Simulation summary

crystal & space group & case & functional & result \\
\hline
K$_2$AgRhH$_6$ & P-3m1 & - & LAK & atomic volume 15 Å³ per atom \\
10H-SiC & P3m1 & +0.5% uniaxial strain parallel to [0001] & SevenNet-l3i5 (machine-learned potential) & strain energy E$_s$ 0.347 meV/atom; uniaxial normal stress (compression negative) 2.097 GPa \\
Y$_2$IrNi$_3$ & R-3m & - & SOGGA11 & formation energy per atom -0.6 eV atom⁻¹ \\
LaInO$_3$ & P6$_3$/mmc & -2% uniaxial strain parallel to [11-20] & MACE-MPA-0+D3(BJ) (machine-learned potential) & strain energy E$_s$ 2.450 meV/atom; uniaxial normal stress (compression negative) -2.472 GPa \\